Relaxed structures from a DFT study of Al(N(CH3)2)3 adsorbed on Al/Ni-terminated NiAl(110) precovered with 1.2 iPr-amd per nm²

They can include metastable forms and reference structures, such as a clean host or a free molecule. Learned potentials proposed many of the starting structures, and made any amorphous part.

A slab (Al57C22H52N7Ni56), relaxed in rev-vdW-DF2 with the first 56 atoms held:
194
Lattice="14.112 0 0 -4.704 11.6418 0 0 0 27.5" pbc="T T F"
Ni 0 0 6
Ni 7.056 0 6
Al 4.704 0.832 6
Al 11.76 0.832 6
Ni 2.352 1.663 6
Ni 9.408 1.663 6
Al 0 2.495 6
Al 7.056 2.495 6
Ni 4.704 3.326 6
Ni 11.76 3.326 6
Al 2.352 4.158 6
Al 9.408 4.158 6
Ni 0 4.989 6
Ni 7.056 4.989 6
Al -2.352 5.821 6
Al 4.704 5.821 6
Ni 2.352 6.652 6
Ni 9.408 6.652 6
Al 0 7.484 6
Al 7.056 7.484 6
Ni -2.352 8.316 6
Ni 4.704 8.316 6
Al 2.352 9.147 6
Al 9.408 9.147 6
Ni 0 9.979 6
Ni 7.056 9.979 6
Al -2.352 10.81 6
Al 4.704 10.81 6
Ni 3.528 0 8.037
Ni 10.584 0 8.037
Al 1.176 0.832 8.037
Al 8.232 0.832 8.037
Ni 5.88 1.663 8.037
Ni 12.936 1.663 8.037
Al 3.528 2.495 8.037
Al 10.584 2.495 8.037
Ni 1.176 3.326 8.037
Ni 8.232 3.326 8.037
Al -1.176 4.158 8.037
Al 5.88 4.158 8.037
Ni 3.528 4.989 8.037
Ni 10.584 4.989 8.037
Al 1.176 5.821 8.037
Al 8.232 5.821 8.037
Ni -1.176 6.652 8.037
Ni 5.88 6.652 8.037
Al 3.528 7.484 8.037
Al 10.584 7.484 8.037
Ni 1.176 8.316 8.037
Ni 8.232 8.316 8.037
Al -1.176 9.147 8.037
Al 5.88 9.147 8.037
Ni -3.528 9.979 8.037
Ni 3.528 9.979 8.037
Al 1.176 10.81 8.037
Al 8.232 10.81 8.037
Al 4.703 0.828 10.05
Al -0.003 2.497 10.03
Al 7.049 2.498 10.042
Al 2.361 4.148 10.038
Ni -0.005 4.995 10.022
Ni 7.037 4.985 10.017
Ni 2.359 6.672 9.989
Al 7.069 7.488 10.049
Ni 4.713 8.322 10.02
Al 2.353 9.158 10.015
Ni -0.006 9.972 9.998
Al -2.364 10.798 10.039
Ni 9.395 11.639 10.009
Ni 7.088 0.013 10.066
Al 11.74 0.837 10.075
Ni 2.374 1.672 10.075
Ni 11.724 3.315 10.08
Al 9.387 4.152 10.057
Al -2.319 5.848 10.116
Al 4.712 5.819 10.05
Ni 9.436 6.667 10.077
Al -0.03 7.478 10.104
Ni -2.375 8.288 10.139
Al 9.405 9.149 10.062
Ni 7.037 9.999 10.053
Al 4.712 10.826 10.083
Ni 9.402 1.665 10.152
Ni 4.706 3.329 10.161
Ni 3.498 0.002 11.937
Ni 5.885 1.677 11.934
Ni 12.965 1.666 11.939
Ni 1.178 3.318 11.949
Ni 3.539 4.986 11.931
Ni 10.55 4.999 11.929
Ni 5.898 6.646 11.947
Ni 1.25 8.345 11.928
Ni 3.503 9.932 11.935
Ni 8.153 3.294 11.97
Al 1.245 5.794 12.025
Ni 8.259 8.305 11.975
Ni -3.533 9.954 11.98
Al 1.149 0.811 12.107
Al -1.163 4.171 12.092
Al 8.201 5.766 12.114
Al 3.557 7.464 12.135
Al -1.141 9.197 12.141
Al 1.133 10.814 12.122
Ni 5.893 11.634 12.078
Ni -1.126 6.696 12.244
Al 5.877 9.146 12.169
Al 8.235 10.816 12.165
Al 8.168 0.782 12.433
Al 3.527 2.492 12.448
Al 10.594 2.552 12.391
Al 5.831 4.146 12.599
Al 10.602 7.468 12.553
H 1.023 6.875 13.99
H 2.79 0.637 14.157
N -0.997 6.751 14.245
H 8.263 8.43 14.156
Al 10.191 0.6 14.414
N 3.739 2.424 14.414
N 10.737 2.506 14.42
N 8.231 0.548 14.489
H 12.739 1.761 14.507
N 5.223 4.213 14.522
H 6.355 5.904 14.451
N 10.86 7.312 14.502
H 3.708 10.061 14.511
H 9.01 3.725 14.617
H 7.549 2.543 14.733
H 0.575 4.532 14.691
H 8.228 6.741 14.724
H 12.577 3.511 14.809
H 3.993 6.585 14.821
H 2.054 10.666 14.759
H 1.083 2.263 14.865
C 0.359 6.69 14.861
H -3.932 9.947 14.941
C 3.011 1.286 15.036
H 6.325 1.311 14.999
C 12.102 2.526 14.983
H 10.521 4.521 15.045
C -2.059 6.933 15.021
C 8.465 7.77 15.024
C 3.118 10.86 14.989
C 4.409 3.333 15.132
C 9.975 3.562 15.111
H 7.844 10.623 15.134
C 7.388 1.551 15.164
C 5.762 5.399 15.242
H 0.345 8.813 15.304
H 4.722 0.005 15.398
C 0.803 5.331 15.413
H 1.897 5.341 15.542
C 9.902 7.866 15.489
C 1.633 1.654 15.599
C 4.712 6.443 15.642
H 1.055 0.733 15.775
H 5.211 7.41 15.821
C 0.698 7.879 15.77
H 7.776 8.074 15.826
C 10.305 9.305 15.83
C 3.834 0.363 15.938
H 1.794 7.948 15.867
N 6.122 11.495 15.954
H 12.074 2.339 16.073
H 7.447 4.298 16.099
H -2.748 9.354 16.123
H 3.255 10.794 16.084
C 7.427 10.917 16.109
H 9.819 3.312 16.179
H -1.483 11.124 16.18
H 7.576 1.582 16.255
H 0.355 5.059 16.38
C 6.745 5.094 16.382
H 9.951 7.264 16.41
H 1.665 2.211 16.548
C -1.984 6.645 16.512
C 4.272 3.347 16.639
H 7.331 5.996 16.607
H 4.152 6.189 16.554
H 8.155 11.616 16.588
H 9.699 9.708 16.654
H 11.328 5.938 16.779
H -1.04 6.182 16.785
H 0.278 7.81 16.783
H 7.398 10.01 16.752
H 4.156 0.813 16.886
H 3.389 2.802 16.97
H 4.196 4.368 17.018
H 9.286 0.7 17.133
H 5.156 2.885 17.102
H -2.115 7.544 17.13
C 10.265 0.21 17.24
H 6.248 4.798 17.314
H 10.922 0.909 17.808
H 5.417 10.961 17.889

A slab (Al57C22H52N7Ni56), relaxed in rev-vdW-DF2 with the first 56 atoms held:
194
Lattice="14.112 0 0 -4.704 11.6418 0 0 0 32.5" pbc="T T F"
Ni 0 0 6
Ni 7.056 0 6
Al 4.704 0.832 6
Al 11.76 0.832 6
Ni 2.352 1.663 6
Ni 9.408 1.663 6
Al 0 2.495 6
Al 7.056 2.495 6
Ni 4.704 3.326 6
Ni 11.76 3.326 6
Al 2.352 4.158 6
Al 9.408 4.158 6
Ni 0 4.989 6
Ni 7.056 4.989 6
Al -2.352 5.821 6
Al 4.704 5.821 6
Ni 2.352 6.652 6
Ni 9.408 6.652 6
Al 0 7.484 6
Al 7.056 7.484 6
Ni -2.352 8.316 6
Ni 4.704 8.316 6
Al 2.352 9.147 6
Al 9.408 9.147 6
Ni 0 9.979 6
Ni 7.056 9.979 6
Al -2.352 10.81 6
Al 4.704 10.81 6
Ni 3.528 0 8.037
Ni 10.584 0 8.037
Al 1.176 0.832 8.037
Al 8.232 0.832 8.037
Ni 5.88 1.663 8.037
Ni 12.936 1.663 8.037
Al 3.528 2.495 8.037
Al 10.584 2.495 8.037
Ni 1.176 3.326 8.037
Ni 8.232 3.326 8.037
Al -1.176 4.158 8.037
Al 5.88 4.158 8.037
Ni 3.528 4.989 8.037
Ni 10.584 4.989 8.037
Al 1.176 5.821 8.037
Al 8.232 5.821 8.037
Ni -1.176 6.652 8.037
Ni 5.88 6.652 8.037
Al 3.528 7.484 8.037
Al 10.584 7.484 8.037
Ni 1.176 8.316 8.037
Ni 8.232 8.316 8.037
Al -1.176 9.147 8.037
Al 5.88 9.147 8.037
Ni -3.528 9.979 8.037
Ni 3.528 9.979 8.037
Al 1.176 10.81 8.037
Al 8.232 10.81 8.037
Ni 0.014 0.012 10.021
Al 11.769 0.824 10.032
Ni 9.384 1.636 9.991
Ni 2.355 1.681 10.042
Ni 4.686 3.323 10.025
Al 2.322 4.164 10.035
Ni 7.072 4.97 10.002
Al 7.065 7.471 10.038
Al 2.364 9.141 10.041
Ni 0.033 9.999 10.003
Al -2.333 10.832 10.04
Ni 2.341 11.638 10.02
Al 4.707 0.842 10.066
Al 0.001 2.508 10.062
Al 7.041 2.484 10.053
Ni 11.765 3.357 10.134
Al 9.41 4.151 10.099
Ni -0.045 5.016 10.096
Al 4.71 5.817 10.068
Ni 2.382 6.659 10.069
Ni 9.441 6.656 10.088
Al 0.015 7.494 10.071
Ni -2.365 8.305 10.086
Al 9.401 9.166 10.061
Ni 7.032 9.955 10.062
Al 4.691 10.785 10.058
Al 11.738 5.81 10.169
Ni 4.71 8.297 10.198
Ni 3.489 4.947 11.933
Ni 5.932 6.639 11.944
Ni -3.487 10.045 11.948
Ni 5.899 11.594 11.932
Ni 3.54 0.047 11.991
Ni 5.878 1.661 11.998
Ni 12.939 1.657 11.955
Ni 1.177 3.341 11.991
Ni 8.177 3.258 11.987
Ni -1.103 6.714 12.039
Ni 8.193 8.303 11.963
Ni 1.255 8.355 11.989
Ni 3.484 9.957 11.958
Al 10.532 2.356 12.064
Al 5.875 4.15 12.138
Al -1.102 9.244 12.054
Al 8.258 10.802 12.147
Al 8.224 0.792 12.164
Al 1.176 0.857 12.19
Al 3.529 2.501 12.2
Ni 10.482 4.778 12.24
Al 1.185 5.848 12.163
Al 8.212 5.788 12.151
Al 10.538 7.595 12.188
Al 1.184 10.827 12.217
Al -1.136 4.165 12.336
Al 5.872 9.131 12.444
Al 3.565 7.463 12.457
N -2.45 6.938 13.611
N 11.797 4.525 13.915
H 3.542 5.298 14.006
C 11.03 5.693 13.979
H -1.197 8.46 14.234
H 5.874 11.151 14.186
N 4.215 7.196 14.328
N 5.404 9.172 14.351
H 10.941 1.711 14.6
H -0.757 2.243 14.603
C -1.898 7.766 14.746
H 9.3 6.669 14.801
H -3.546 9.193 14.758
H 9.693 2.945 14.897
C 3.828 5.89 14.913
H 9.3 4.911 15.047
H 5.888 5.183 15.023
C 9.937 5.803 15.031
C 4.902 8.116 15.01
C 5.706 10.448 15.039
C 11.77 3.647 15.145
H -0.37 6.279 15.128
H 3.663 11.16 15.06
C 10.679 2.584 15.22
H 1.792 6.559 15.197
H 7.821 10 15.219
H -0.165 3.761 15.322
C -0.97 3.012 15.364
H 4.658 3.995 15.503
C -2.902 8.66 15.477
C 4.937 5.06 15.565
C 2.546 5.972 15.74
C -1.038 6.941 15.696
C 7.025 10.467 15.821
C 4.487 11.011 15.777
H 2.146 4.958 15.904
H 11.607 4.347 15.978
H 10.344 5.953 16.047
H -2.345 9.42 16.048
H 7.32 11.509 16.019
H 9.433 0.34 16.23
H 10.574 8.11 16.185
H 10.594 2.238 16.263
H -0.423 7.611 16.316
H -0.949 2.53 16.355
H -1.645 6.327 16.379
C 5.191 7.926 16.48
H 5.101 5.295 16.625
H 6.129 7.356 16.579
H 4.113 10.357 16.577
H 2.692 6.439 16.726
H 6.979 9.945 16.787
H 4.399 7.376 16.994
H 5.337 8.877 16.991
H 5.595 1.408 18.094
H 4.752 2.977 18.064
C 5.427 2.341 18.671
H 6.391 2.864 18.753
H 3.624 0.473 19.35
H 2.829 2.068 19.363
C 3.566 1.435 19.899
H 7.738 1.137 20.038
N 4.865 2.076 19.984
H 8.964 2.434 20.065
C 8.33 1.782 20.702
H 3.165 1.222 20.9
H 9.015 1.131 21.28
Al 5.681 2.489 21.522
N 7.468 2.557 21.576
H 3.038 3.551 21.924
H 8.877 4.106 21.933
C 8.225 3.399 22.484
N 4.72 2.846 22.986
C 3.371 3.381 22.958
H 8.884 2.802 23.147
H 7.554 3.993 23.122
H 2.645 2.696 23.441
H 3.308 4.35 23.494
H 6.21 2.212 24.34
C 5.196 2.636 24.341
H 4.541 1.935 24.897
H 5.222 3.581 24.92
